NbCr2Pd9 in P4/mmm, #123, neutral palladium-on-niobium antisite defect, 48-atom simulation cell by r2SCAN meta-GGA => mean radial displacement of the defect's first coordination shell (positive outward) 0.037 Å, largest displacement of a host atom 0.050 Å
V2Ir9Ni in P4/mmm, #123, neutral iridium vacancy defect (site 2 of 4), 48-atom simulation cell by r2SCAN meta-GGA => mean radial displacement of the defect's first coordination shell (positive outward) -0.021 Å, largest displacement of a host atom 0.035 Å